Calculated properties

C4H16Cl2N2O10 [P21/c]; r2SCAN+rVV10; energy offset between the first and second valence bands 0.00 eV
La2MgZrO6 [R-3]; r2SCAN; energy offset between the first and second valence bands 0.16 eV
KLiZnS2 [I-4m2]; r2SCAN; energy offset between the first and second valence bands 0.00 eV
Tb2GeTaN5 [Cmc21]; r2SCAN; energy offset between the first and second valence bands 0.03 eV
Hg2GeSe4 [I-4]; r2SCAN+rVV10; energy offset between the first and second valence bands 0.00 eV
Rb2Pb3O6 [C2/m]; r2SCAN; energy offset between the first and second valence bands 1.25 eV
Ag3BrCl2 [Cc]; r2SCAN+rVV10; energy offset between the first and second valence bands 0.00 eV
C7H10F6O3 [P21]; r2SCAN+rVV10; energy offset between the first and second valence bands 0.00 eV
Na2AsBr5 [C2]; r2SCAN+rVV10; energy offset between the first and second valence bands 0.31 eV
C6H3Br3O2 [P212121]; r2SCAN+rVV10; energy offset between the first and second valence bands 0.00 eV
BaSnV2O8 [C2/m]; r2SCAN; energy offset between the first and second valence bands 0.09 eV
SrTiSiO5 [C2/c]; r2SCAN; energy offset between the first and second valence bands 0.01 eV
Y4Ga2O9 [Pbcn]; r2SCAN; energy offset between the first and second valence bands 0.00 eV
chlorine dioxide [Pbca]; r2SCAN+rVV10; energy offset between the first and second valence bands 0.12 eV
C9H7Cl2NO [P-1]; r2SCAN+rVV10; energy offset between the first and second valence bands 0.16 eV
germanium ditelluride [I-42d]; r2SCAN+rVV10; energy offset between the first and second valence bands 0.24 eV